Computed values

1. Al4NP2As (space group Pmm2), -0.5% uniaxial strain along [001]: r2SCAN meta-GGA maximum first-shell bond length around arsenic 2.394 angstrom
2. TiTaSi₂C₄ (space group P3m1, trigonal): HSEsol cell volume per atom 12 A^3/atom